Simulation summary

L12 FePd3, (001) biaxial strain, ε = +1.2% by PW91 → density of states within about 0.2 eV of the Fermi level 0.727 states/eV per atom, mean Fermi velocity 3.330 10⁵ m/s, spin polarisation near the Fermi level -43.17 %, largest spin moment on one atom 3.372 μB [observed: unstrained FePd3 (Cu3Au type, Pm-3m): ordered moment 2.72 μB (for Fe, ordered state)]
orthorhombic Ca2Ag2SbAs in Pmm2, No. 25 by DFT (PBE) → density of states within about 0.2 eV of the Fermi level 0.310 states/eV per atom
half-Heusler CoNbSb by PET-OMAD-S (machine-learned potential) → lowest optical phonon at the zone centre (negative if imaginary) 191.9 cm⁻¹
tetragonal WMoO6 (tungsten molybdenum oxide) in P4/mmm, No. 123 by PET-OMat-S (machine-learned potential) (remark: without LO-TO splitting) → top optical phonon 910 cm⁻¹
ZrSeTe, 2D slab by DFT (r2SCAN) → work function 4.91 eV
InBN2 in Pmmn by rev-vdW-DF2 → theoretical smallest direct gap 0.560 eV
orthorhombic Co3PtSi8 (cobalt platinum silicide) in Pmmm, No. 47 by PET-OMat-S (machine-learned potential) (remark: without LO-TO splitting) → top optical phonon 412 cm⁻¹
trigonal CsTlTiF6 (cesium thallium titanium fluoride) in P3m1, No. 156, uniaxially strained by -2% along [11-20] by DFT (PBEsol) → mean transverse strain 0.938 %